{"compound": "a-LaNbO4 on top of GaN", "method": "r²SCAN", "remark": "a learned potential made the glass", "mass density of the insulator [g/cc]": 5.164, "ε_inf (insulator)": 4.076}